Calculated properties

* CaF6Ge in R-3, No. 148: vdW-DF2 calculated Eg 5.44 eV
* WN2 (tungsten dinitride) in Fd-3m, No. 227: MS2 calculated Eg 0.85 eV